Simulation summary

[CHGNet 0.3.0 (machine-learned potential)] WSiC2 (space group P63mc), uniaxial strain ∥ [11-20]: +1.5%: strain energy per atom = 1.166 meV per atom, σ (uniaxial, tension positive) = 2.193 GPa